Q: What does HSE06 on r2SCAN geometries give for ScN (space group Fm-3m) (in shear on (001) along [110], other stresses relaxed) (remark: the same calculation in r2SCAN missed its lab check; in r2SCAN an instability sets in before the peak)?
A: The estimated ideal shear strength (ISS) at the peak strain from r2SCAN is 30.6 GPa.

Q: What does RPBE give for NbN (niobium mononitride) (space group Fm3̄m) (in shear on (110) along [001], other stresses relaxed) (remark: the same calculation in r2SCAN missed its lab check; in r2SCAN the structure is unstable, or nearly so, even before it's strained; another distortion may set in much earlier; earlier instabilities weren't tested)?
A: The ideal shear strength (ISS) taken as the first peak in true stress is 53.6 GPa.

Task: estimate the r²SCAN result for NiAl (nickel monoaluminide) (space group Pm3̄m) (in shear on (001) along [100], other stresses relaxed) (remark: this method missed its lab check; in r2SCAN an instability sets in before the peak).
Answer: ideal shear strength (ISS) taken as the first peak in true stress 21.6 GPa and ideal-strength-to-shear-modulus ratio 0.163

Q: What does RPBE give for an ordered alloy with Pb on 1 of 16 Ge sites in Ge (space group Fd-3m) (neutral Ge15Pb cell of symmetry F-43m, in shear on (111) along [11-2], other stresses relaxed) (remark: not checked against measurements; earlier instabilities weren't tested)?
A: The ideal shear strength (ISS) taken as the first peak in true stress is 3.98 GPa, the engineering shear strain at peak shear stress is 28 % and the ideal shear strength change (τ_alloy − τ_host)/τ_host is -19.6 %.

Q: What does HSE06 on r2SCAN geometries give for an ordered alloy with Si on 1 of 8 In sites in InP (space group F-43m) (neutral In7SiP8 cell of symmetry F-43m, in shear on (111) along [11-2], other stresses relaxed) (remark: not checked against measurements; earlier instabilities weren't tested)?
A: The estimated ideal shear strength (ISS) at the peak strain from r2SCAN is 3.91 GPa.

Q: What does HSE06 on r2SCAN geometries give for CdTe (cadmium telluride) (space group F4̄3m) (in shear on (110) along [001], other stresses relaxed) (remark: the same calculation in r2SCAN missed its lab check)?
A: The estimated ideal shear strength (ISS) at the peak strain from r2SCAN is 5.47 GPa.

Task: estimate the r²SCAN result for CdSe (cadmium selenide) (space group P6₃mc) (wurtzite structure, in shear on (0001) along [1-100], other stresses relaxed) (remark: this method missed its lab check).
Answer: ideal shear strength (ISS) taken as the first peak in true stress 2.28 GPa and ideal-strength-to-shear-modulus ratio 0.177

Q: What does r²SCAN give for Co (cobalt) (space group P6₃/mmc) (under a constant hydrostatic tension of 2 GPa, in shear on (0001) along [1-100], other stresses relaxed, stress and strain counted from the hydrostatic state) (remark: not checked against measurements; this functional wrongly puts hcp cobalt above fcc, which may make its peak early)?
A: The ideal shear strength (ISS) taken as the first peak in true stress is 3.56 GPa and the engineering shear strain at peak shear stress is 8.8 %.

Q: What does HSE06 on r2SCAN geometries give for GaAs (gallium(III) arsenide) (space group F4̄3m) (in shear on (111) along [1-10], other stresses relaxed) (remark: the same calculation in r2SCAN missed its lab check; a rough estimate, from a coarse k-mesh)?
A: The estimated ideal shear strength (ISS) at the peak strain from r2SCAN is 7.62 GPa.

Q: What does RPBE give for an ordered alloy with N on 1 of 16 Si sites in Si (silicon) (space group Fd3̄m) (neutral Si15N cell of symmetry R3m, in shear on (111) along [11-2], other stresses relaxed) (remark: not checked against measurements; the structure may change to another form before the highest stress; the cell distorts with no load, and only one orientation of that was followed; earlier instabilities weren't tested; the guest probably rearranges at a first, lower peak)?
A: The ideal shear strength (a later, higher peak of the true stress) is 4.85 GPa.

Task: estimate the RPBE result for TiO₂ (titania) (space group P4₂/mnm) (rutile-type structure, in shear on (010) along [001], other stresses relaxed) (remark: the same calculation in r2SCAN missed its lab check; in r2SCAN an instability sets in before the peak).
Answer: ideal shear strength (ISS) taken as the first peak in true stress 24.0 GPa

Q: What does GGA-PBEsol give for AlAs (aluminum arsenide) (space group F4̄3m) (under a constant hydrostatic pressure of 4 GPa, in shear on (111) along [11-2], other stresses relaxed, stress and strain counted from the hydrostatic state) (remark: not checked against measurements)?
A: The ideal shear strength (ISS) taken as the first peak in true stress is 3.97 GPa and the engineering shear strain at peak shear stress is 28 %.

Q: What does RPBE give for SiO₂ (silicon dioxide) (space group P4₁2₁2) (α-cristobalite structure, in shear on (011) along [100], other stresses relaxed) (remark: the same calculation in r2SCAN missed its lab check; in r2SCAN an instability sets in before the peak; the crystal gives way abruptly)?
A: The ideal shear strength (ISS) taken as the first peak in true stress is 13.8 GPa.